First-principles data

CsCu$_3$S$_2$ (space group P$\bar{3}$m1) was studied in WC, where its average volume per atom equals 25.7 A^3/atom.

MoIrSi (space group F$\bar{4}$3m) was studied in r2SCAN, where its average volume per atom equals 16.5 A^3/atom.

Within PET-MAD-S 1.6 (machine-learned potential), Sr2AlTaO6 (space group P4/mmm) (-1% biaxial strain in the (001) plane) is found to have an average volume per atom of 11.8 A^3/atom.

Within PBE, Pt$_4$GeSi$_3$ (space group Pm) is found to have an average volume per atom of 15.8 A^3/atom.

Within PET-OMAD-S (machine-learned potential), HfZrNb3CN4 (space group Imm2) (-3% biaxial strain in the (001) plane) is found to have an average volume per atom of 10.7 A^3/atom.

MgZnO$_2$ (space group Pmn2$_1$) ((001)-plane biaxial strain: +1%) was studied in PBE+D3(BJ), where its average volume per atom equals 12.7 A^3/atom.

SnPb$_3$S$_4$ (space group Cmmm) (external pressure of 4 GPa) was studied in PBEsol, where its average volume per atom equals 23.7 A^3/atom.

CdHF (space group F$\bar{4}$3m) was studied in PET-OMat-S (machine-learned potential), where its average volume per atom equals 13.0 A^3/atom.

Within PBEsol, TaCu (space group C2/m) (-1.5% strain applied along the [100] axis) is found to have an average volume per atom of 14.9 A^3/atom.

Sn$_4$C$_3$Ge (space group P3m1) (-1% strain applied along the [1$\bar{1}$00] axis) was studied in rev-vdW-DF2, where its average volume per atom equals 18.9 A^3/atom.

Within PBEsol, In$_5$BN$_6$ (space group R3) is found to have an average volume per atom of 13.3 A^3/atom.

TiMo2SiC4 (space group P3m1) (P3m1 order with 20% unlike pairs) was studied in PBEsol, where its average volume per atom equals 12.1 A^3/atom.

Pt$_2$PdNiSi$_4$ (space group Pm) was studied in PBE, where its average volume per atom equals 14.5 A^3/atom.

Au2Ge2S5 (space group P-3m1) was studied in PBE, where its average volume per atom equals 18.8 A^3/atom.

Al$_2$AsSb (space group P3m1) was studied in r2SCAN, where its average volume per atom equals 26.1 A^3/atom.

Within PBE, Ta2AsP (space group Imm2) (-2.25% biaxial strain in the (001) plane) is found to have an average volume per atom of 16.4 A^3/atom.